* CdIn<sub>3</sub>GeN<sub>5</sub> (P2<sub>1</sub>, No. 4): an estimate of the branch point (r2SCAN) charge neutrality level (CNL) measured from the top of the valence band 1.48 eV
* TeO<sub>3</sub> (R32, No. 155): an estimate of the branch point (r2SCAN+rVV10) charge neutrality level (CNL) measured from the top of the valence band 3.02 eV
* BiGaGe<sub>7</sub>O<sub>18</sub> (P4<sub>2</sub>nm, No. 102): an estimate of the branch point (r2SCAN) charge neutrality level (CNL) measured from the top of the valence band 2.44 eV
* Cd<sub>28</sub>O<sub>5</sub>S<sub>23</sub> (P-4m2, No. 115): an estimate of the branch point (r2SCAN+rVV10) charge neutrality level (CNL) measured from the top of the valence band 1.48 eV